Computed values

We ran r2SCAN molecular dynamics on the recoil ejection of Cl from the surface of Si(111) with singly terminated top-layer atoms (5.2 per nm² carrying Cl instead of H, any others keeping H) (topmost Cl, bonded to 1 surface Si atom, initial velocity along the outward normal, 1.15 nm² supercell, T = 0 K) (remark: this method missed its lab check on differences between elements' cohesive energies; from the kinematics of one elastic head-on hit from behind, so not a sputtering threshold) and found that its He ion energy required to give the threshold recoil in a head-on elastic collision is 13.3 eV, its Ne ion energy required to give the threshold recoil in a head-on elastic collision is 5.23 eV, its Ar ion energy required to give the threshold recoil in a head-on elastic collision is 4.85 eV, its Kr ion energy required to give the threshold recoil in a head-on elastic collision is 5.78 eV, its Xe ion energy required to give the threshold recoil in a head-on elastic collision is 7.22 eV and its electron energy at which the maximum energy transfer T_max equals the threshold recoil energy is 72.9 keV.